Computed values

1. ZrRhAuZn (I-4m2): r2SCAN real part of the dielectric constant at a wavelength of 633 nm 7.1, imaginary dielectric function ε2(633 nm) 28
2. KMo₃Te₃ (P6₃/m): r2SCAN+rVV10 real part of the dielectric constant at a wavelength of 633 nm 15, imaginary dielectric function ε2(633 nm) 8.0
3. Ca4AgIn (P21/m): r2SCAN real part of the dielectric constant at a wavelength of 633 nm -8.9, imaginary dielectric function ε2(633 nm) 10
4. Mg₃Au₂Ga₃ (Cmcm): r2SCAN real part of the dielectric constant at a wavelength of 633 nm -11, imaginary dielectric function ε2(633 nm) 19
5. Ac3AgHg2 (Cmmm): r2SCAN real part of the dielectric constant at a wavelength of 633 nm -7.6, imaginary dielectric function ε2(633 nm) 22
6. Sc₅BSe₄ (I4/m): r2SCAN real part of the dielectric constant at a wavelength of 633 nm 5.0, imaginary dielectric function ε2(633 nm) 7.7
7. Ca₂Si₃ (Cmcm): r2SCAN real part of the dielectric constant at a wavelength of 633 nm -1.6, imaginary dielectric function ε2(633 nm) 5.5
8. MnCu₇ (Fm-3m): r2SCAN real part of the dielectric constant at a wavelength of 633 nm -9.4, imaginary dielectric function ε2(633 nm) 15
9. PdAgZnGa (F-43m): r2SCAN real part of the dielectric constant at a wavelength of 633 nm -8.2, imaginary dielectric function ε2(633 nm) 4.0
10. HfVAl₂ (P4/mmm): r2SCAN real part of the dielectric constant at a wavelength of 633 nm 0.48, imaginary dielectric function ε2(633 nm) 22
11. Zr₃N (Cmme): r2SCAN real part of the dielectric constant at a wavelength of 633 nm -3.7, imaginary dielectric function ε2(633 nm) 21
12. Al3C (R-3m): r2SCAN real part of the dielectric constant at a wavelength of 633 nm -5.9, imaginary dielectric function ε2(633 nm) 19